Calculated properties

When a recoiling Si atom in SiC in P63mc (4H polytype, on one of the polytype's inequivalent sites, bonded to 4 C, 192-atom cell at 0 K, kicked about 3° off [11-20], 37° from pointing at a bonded neighbour, on a line that passes 0.2 Å from the Si atom 3.1 Å ahead, one trajectory after a recoil of 56.3 eV) is calculated with HSE06 on r2SCAN geometries (remark: not checked against measurements), the potential energy over the perfect crystal's (at the trajectory's highest frame) is 45.05 eV.

When a lattice Al atom given an initial recoil energy in AlN (aluminium nitride) in No. 186 (one trajectory in a 192-atom wurtzite supercell at 0 K, primary knock-on atom bound to 4 N and given 106 eV of kinetic energy, impulse approx. 3° from [000-1] and 69° from aiming at a bonded neighbour, launch line offset 0.2 Å from the N atom 3.1 Å ahead) is calculated with r2SCAN molecular dynamics, the potential energy over the perfect crystal's (at 405.61 fs) is 26.79 eV.

When a lattice O atom given an initial recoil energy in InGaZnO4 (indium gallium zinc oxide) (layered, ordered Ga/Zn sites, lattice constants b < a < c, 3 In + 1 Zn neighbours, 182 atoms, T = 0 K, PKA direction ≈3° from [100], 60° from the nearest bond direction, impact parameter 0.9 Å on the In atom 3.9 Å along the path, single run with E_PKA = 14.3 eV) is calculated with r²SCAN (remark: not checked against measurements; may depend on the k-points and the cell's size), the potential energy over the perfect crystal's (at the trajectory's highest frame) is 11.27 eV.

When a lattice Sb atom given an initial recoil energy in GaSb (gallium(III) antimonide) in No. 216 (PKA coordinated by 4 Ga, 144-atom supercell, 0 K, recoil about 3° off [110] and 33° from the direction to a bonded neighbor, impact parameter 0.2 Å with the Sb atom 4.3 Å ahead, single trajectory, PKA energy 15.7 eV) is calculated with RPBE on r2SCAN geometries (remark: not checked against measurements), the potential energy over the perfect crystal's (at the trajectory's highest frame) is 10.89 eV.

We ran RPBE on r2SCAN geometries on a lattice Al atom given an initial recoil energy in AlAs (aluminium arsenide) in No. 216 (9.95 eV PKA bonded to 4 As, 144-atom supercell, 0 K, recoil along [0.34 0.92 -1], 49° from the direction to a bonded neighbor, impact parameter 1.0 Å relative to the Al atom 3.9 Å ahead, single trajectory) (remark: not checked against measurements) and found that its potential energy over the perfect crystal's (at the trajectory's highest frame) is 7.47 eV.

We ran RPBE on r2SCAN geometries on a recoiling Si atom in Si2N2O (sinoite structure, axes c < b < a, bonded to 3 N and 1 O, 200-atom cell at 0 K, kicked along [0.15 0.22 -1], 48° from pointing at a bonded neighbour, on a line that passes 0.8 Å from the N atom 3.1 Å ahead, one trajectory after a recoil of 61.6 eV) (remark: not checked against measurements) and found that its potential energy over the perfect crystal's (at the trajectory's highest frame) is 45.18 eV.

When a recoiling B atom in BN (hexagonal BN structure, bonded to 3 N, 192-atom cell at 0 K, at r2SCAN+rVV10's lattice, kicked along [-0.46 -0.54 1 -0.4], 46° from pointing at a bonded neighbour, on a line that passes 1.0 Å from the N atom 1.0 Å ahead, one trajectory after a recoil of 24.8 eV) is calculated with r2SCAN molecular dynamics, the potential energy over the perfect crystal's (at 23.2 fs) is 19.82 eV, the potential energy over the perfect crystal's (at 35.21 fs) is 19.43 eV, the potential energy over the perfect crystal's (at 51.33 fs) is 19.16 eV, the potential energy over the perfect crystal's (at 77 fs) is 18.51 eV, the potential energy over the perfect crystal's (at 116.49 fs) is 17.77 eV and the potential energy over the perfect crystal's (at 173.3 fs) is 16.85 eV.

When a lattice Sb atom given an initial recoil energy in Sb2Te3 (antimony tritelluride) (tetradymite, 140-atom cell, T = 0 K, lattice relaxed with r2SCAN+rVV10, knock-on atom with 6 Te neighbours, direction about 3° from pointing straight away from one of them, 3° from pointing straight at a bonded neighbour, 127° to the c axis, 0.2 Å miss distance from the Te atom 3.2 Å ahead, one MD trajectory, recoil energy 22.6 eV) is calculated with r2SCAN molecular dynamics, the potential energy over the perfect crystal's (at 6.76 fs) is 0.34 eV, the potential energy over the perfect crystal's (at 10.56 fs) is 1.00 eV, the potential energy over the perfect crystal's (at 16.42 fs) is 3.60 eV, the potential energy over the perfect crystal's (at 22.98 fs) is 9.74 eV, the potential energy over the perfect crystal's (at 35.27 fs) is 7.94 eV and the potential energy over the perfect crystal's (at 51.51 fs) is 8.84 eV.

We ran HSE06 on r2SCAN geometries on a lattice Ga atom given an initial recoil energy in GaP (gallium(III) phosphide) in No. 216 (11.9 eV PKA bonded to 4 P, 144-atom supercell, 0 K, recoil along [0.34 0.92 -1], 49° from the direction to a bonded neighbor, impact parameter 1.0 Å relative to the Ga atom 3.7 Å ahead, single trajectory) (remark: not checked against measurements) and found that its potential energy over the perfect crystal's (at the trajectory's highest frame) is 9.60 eV.